Mo3S3I (space group R-3), neutral I vacancy, 28-atom cell by PBEsol+DMFT → maximum long-time d-shell magnetic moment in the paramagnetic phase 0.245 Bohr magnetons, largest unscreened (instantaneous) d-shell local moment 1.720 Bohr magnetons
WTiO4 (space group No. 18) by PBEsol+DMFT → maximum long-time d-shell magnetic moment in the paramagnetic phase 0.100 Bohr magnetons, largest unscreened (instantaneous) d-shell local moment 1.205 Bohr magnetons, quasiparticle mass enhancement 1.075
AlB2-type HfB2, rhodium dopant on a hafnium site, 1 in 8 by PBEsol+DMFT → maximum long-time d-shell magnetic moment in the paramagnetic phase 0.125 Bohr magnetons, largest unscreened (instantaneous) d-shell local moment 1.323 Bohr magnetons
MnAu4Al2 (space group No. 139), magnesium dopant on a manganese site, 1 in 4 by PBEsol+DMFT → maximum long-time d-shell magnetic moment in the paramagnetic phase 3.547 Bohr magnetons, largest unscreened (instantaneous) d-shell local moment 3.678 Bohr magnetons
Co2Cu2Al (space group I4/mmm) by PBEsol+DMFT → maximum long-time d-shell magnetic moment in the paramagnetic phase 0.479 Bohr magnetons, largest unscreened (instantaneous) d-shell local moment 1.421 Bohr magnetons, quasiparticle mass enhancement 1.908
Ti6In2O (space group No. 164) by PBEsol+DMFT → maximum long-time d-shell magnetic moment in the paramagnetic phase 0.289 Bohr magnetons, largest unscreened (instantaneous) d-shell local moment 1.670 Bohr magnetons, quasiparticle mass enhancement 1.377
cubic perovskite BaNbO3 (space group No. 221) by PBEsol+DMFT → maximum long-time d-shell magnetic moment in the paramagnetic phase 0.193 Bohr magnetons, largest unscreened (instantaneous) d-shell local moment 1.485 Bohr magnetons
Co2TiO4 (space group Imma) by PBEsol+DMFT (remark: not the ground state) → maximum long-time d-shell magnetic moment in the paramagnetic phase 2.860 Bohr magnetons, largest unscreened (instantaneous) d-shell local moment 2.887 Bohr magnetons
Na2NiPbO4 (space group No. 10), neutral interstitial hydrogen, 32-atom cell by PBEsol+DMFT → maximum long-time d-shell magnetic moment in the paramagnetic phase 1.886 Bohr magnetons, largest unscreened (instantaneous) d-shell local moment 1.920 Bohr magnetons
TmFe4Si2 (space group No. 136) by PBEsol+DMFT → maximum long-time d-shell magnetic moment in the paramagnetic phase 0.684 Bohr magnetons, largest unscreened (instantaneous) d-shell local moment 1.878 Bohr magnetons, quasiparticle mass enhancement 1.929
TiRuAl2 (space group No. 216), neutral titanium-on-ruthenium antisite, 32-atom cell by PBEsol+DMFT → maximum long-time d-shell magnetic moment in the paramagnetic phase 0.922 Bohr magnetons, largest unscreened (instantaneous) d-shell local moment 1.826 Bohr magnetons
MnRhP(010) (space group No. 62), 3.6 Å film by PBEsol+DMFT → maximum long-time d-shell magnetic moment in the paramagnetic phase 3.449 Bohr magnetons, largest unscreened (instantaneous) d-shell local moment 3.620 Bohr magnetons
MnFe3Ni (space group No. 107) by PBEsol+DMFT → maximum long-time d-shell magnetic moment in the paramagnetic phase 2.024 Bohr magnetons, largest unscreened (instantaneous) d-shell local moment 2.547 Bohr magnetons
Ir2NiO6(001) (space group No. 136), 9.2 Å film by PBEsol+DMFT → maximum long-time d-shell magnetic moment in the paramagnetic phase 1.098 Bohr magnetons, largest unscreened (instantaneous) d-shell local moment 1.587 Bohr magnetons, quasiparticle mass enhancement 1.967
YMnSiN, (100)-oriented film, about 7 Å thick (on the ordered crystal's own axes) by PBEsol+DMFT → maximum long-time d-shell magnetic moment in the paramagnetic phase 2.853 Bohr magnetons, largest unscreened (instantaneous) d-shell local moment 3.158 Bohr magnetons
BaRuP(101) (space group No. 129), 7.4 Å film by PBEsol+DMFT → maximum long-time d-shell magnetic moment in the paramagnetic phase 0.107 Bohr magnetons, largest unscreened (instantaneous) d-shell local moment 1.431 Bohr magnetons, quasiparticle mass enhancement 1.075